Computed values

## TlScSe$_4$ (P4/nbm, #125)
r2SCAN+rVV10 results
theoretical energy band gap: 0.36 eV

## PbScInCl$_6$ (P312, #149)
DFT-HSE06 results
theoretical energy band gap: 3.82 eV